DFT results

Calculations on the point defect H(i) in ZnTe (F-43m, #216) (total magnetic moment 1 μB for q = 0 and 0 μB for q = -1) with DFT-r2SCAN (remark: one charge is never the lowest (negative U); from an extrapolated curve; such values missed their lab check) yield a structural relaxation energy of the q = 0 state from the atomic positions of the q = -1 state of 1.00 eV.

With DD-r²SCAN, we obtain for the (Ca(Hf) + H(i)) complex in baddeleyite-type HfO2 (M_tot = 0 μ_B at q = +1, M_tot = 1 μ_B at q = 0, metastable state at q = 0) (remark: one charge is never the lowest (negative U); from an extrapolated curve; such values missed their lab check) a structural relaxation energy of the q = +1 state from the atomic positions of the q = 0 state of 3.46 eV.

With HISS, we obtain for the (Hf(In) + V(Ga)) complex in InGaZnO4 (P2/m, #10) (ordered cations, on the In site with 6 O neighbours (mean 2.19 Å), spin 0 μB at q = +2 and 1 μB at q = +1, metastable configuration at q = +2 and +1) (remark: the same atoms are lower as another defect; the spin is unsure; may be a broken-symmetry spin state; an unsure charge correction; such values missed their lab check) a structural relaxation energy of the q = +2 state from the atomic positions of the q = +1 state of 1.20 eV, a HR factor, q = +2, starting at the q = +1 geometry of 44, an effective harmonic phonon energy of the q = +2 potential energy curve in the +2/+1 configuration coordinate diagram of 23 meV, a structural relaxation energy of the q = +1 state from the atomic positions of the q = +2 state of 1.47 eV, a HR factor, q = +1, starting at the q = +2 geometry of 44 and an effective harmonic phonon energy of the q = +1 potential energy curve in the +2/+1 configuration coordinate diagram of 30 meV.

Calculations on the point defect Na(Ga) in monoclinic Ga2O3 (Ga site with O coordination number 6 and average bond distance 2.00 Å, supercell moment 0 μB for charge 0, 1 μB for charge -1) with DFT-HSE06 (remark: a lower electronic state was found; such values missed their lab check) yield a structural relaxation energy of the q = 0 state from the atomic positions of the q = -1 state of 2.26 eV.